Computed values

1. Y$_2$PdPt (No. 26): r2SCAN per-atom electron population of the occupied Y(4d) states 1.9, centroid of the occupied Y 4d PDOS (E$_F$ = 0) -2.50 eV, per-atom electron population of the occupied Pd(4d) states 9.3, centroid of the occupied Pd 4d PDOS (E$_F$ = 0) -3.40 eV, per-atom electron population of the occupied Pt(5d) states 9.0, centroid of the occupied Pt 5d PDOS (E$_F$ = 0) -3.48 eV
2. Sc$_2$HfNi$_4$Ge$_4$ (No. 71): r2SCAN absolute value of the nuclear quadrupole coupling constant of hafnium 148 MHz, highest-frequency Hf NQR line 30.3 MHz, main component V$_{zz}$ of the EFG tensor at Ni -2.46 ×10²¹ V/m², electric field gradient asymmetry η at the nickel nucleus 0.49, absolute value of the nuclear quadrupole coupling constant of nickel 9.62 MHz, highest-frequency Ni NQR line 5.00 MHz
3. PbZr(BO$_3$)$_2$ (No. 167): r2SCAN electron band mass 2.00 mₑ
4. CaRh$_2$Ga$_3$ (No. 191): r2SCAN absorptive part of the interband relative permittivity at 0.5 eV 51, absorptive part of the interband relative permittivity at 0.75 eV 43, absorptive part of the interband relative permittivity at 1 eV 35, absorptive part of the interband relative permittivity at 1.25 eV 28, absorptive part of the interband relative permittivity at 1.5 eV 21, absorptive part of the interband relative permittivity at 2 eV 13
5. BaCaPdZn (No. 160): r2SCAN+rVV10 elastic constant C$_{11}$ 54.5 GPa, elastic constant C$_{12}$ 31.7 GPa, elastic constant C$_{13}$ 13.2 GPa, elastic constant C$_{33}$ 29.0 GPa, elastic constant C$_{44}$ 6.3 GPa, elastic constant C$_{14}$ 2.8 GPa
6. Ba$_2$Fe$_3$B$_5$ (No. 5): r2SCAN partial DOS of Ba 5d states at E$_F$ per eV and Ba atom 0.31, partial DOS of Fe 3d states at E$_F$ per eV and Fe atom 0.79, partial DOS of B 2p states at E$_F$ per eV and B atom 0.16
7. Cs2MgH4 (Pnma): r2SCAN G 8.3 GPa, Young's modulus 20.5 GPa, Poisson ratio 0.23, calculated density 2.99 g/cm^3, hydrostatic bulk modulus 12.7 GPa, A$_U$ 0.04
8. ZnGaAlF6 (P312): r2SCAN r²SCAN energy gap without spin-orbit interaction 4.73 eV